Computed values

amorphous Si3N4 with 4.3 NH2 and 4.3 NH per 100 Å² of surface, (cyclopentadienyl)tris(dimethylamido)hafnium adsorbed on a full inhibitor layer of hexafluoroacetylacetone (enol) (bound by Hhfac + NH2* → C5HO2F6* + NH3; 1.7 per nm²), less one molecule per cell,, 1.16 nm² cell by HSE06-D3(BJ)//r2SCAN+rVV10 (remark: not checked against measurements; one patch of a glass that a learned potential made; the slab has a lower form) -> molecular adsorption energy (negative if bound) -1.14 eV